Computed values

- NaSrHgBi in F-43m, cubic: HSE06 hybrid DFT theoretical band gap 0.61 eV
- Ca4YScN4 in R3m: r2SCAN meta-GGA theoretical band gap 0.00 eV
- In7As5S3 in R3m, rhombohedral: G0W0 with spin-orbit coupling theoretical band gap 0.90 eV
- Sc3Se4 in Pm-3m: r²SCAN+rVV10 compression modulus 83 GPa
- K2MgZnH2F4 in I4/mmm: r²SCAN+rVV10 magnetic moment 0.00 μ_B/atom
- LiTi4O5 in I4/m, tetragonal: r2SCAN meta-GGA compression modulus 202 GPa
- CaCeNb2O8 in C2: GGA-PBEsol ΔHf -3.05 eV atom⁻¹
- Mg3WO6 in P2_1/c, monoclinic: r²SCAN+U, harmonic lowest ω_opt(Γ) (r2SCAN+U, < 0 if imaginary) -67 1/cm, ω_max(Γ) (r2SCAN+U, no LO-TO splitting) 812 1/cm, lowest phonon frequency at cell-doubling wave vectors (r2SCAN+U, negative if imaginary) -61 1/cm, largest imaginary phonon frequency (r2SCAN+U, reported as negative, 0 if none) -67 1/cm, highest r2SCAN+U phonon frequency 822 1/cm